Computed values

We ran RPBE at r2SCAN's lattice on the (C_O–Ge_Si) defect complex in α-quartz silicon(IV) oxide in P3221 (charge state 0, C1 symmetry) and found that its bond length C-Si (at the defect) is 1.801 Å.